4H-SiC, iron replacing silicon, 4H structure, defect on Si_h with net charge -1 and 5 unpaired electrons, carrier scattering not included, 1e20 defects per cm³, mean over crystal directions
functional: r2SCAN + T-matrix and Boltzmann transport
remark: this method missed its lab check on dopants that give free carriers; the defect's scattering is probably a little low; leaves out scattering by the defect's spin or reorientation
k_L (T = 300 K, boundary scattering length 20 nm): 25.3 W m-1 K-1
k_L (T = 300 K, boundary scattering length 100 nm): 54.7 W m-1 K-1
k_L (T = 300 K, boundary scattering length 1000 nm): 107 W m-1 K-1